First-principles data

Compound	Symmetry	Functional	Average distance from N to its 4 nearest neighbors [Å]	Average distance from C to its 4 nearest neighbors [Å]
C4NNb4	Cm	DFT-PBE	2.184	2.186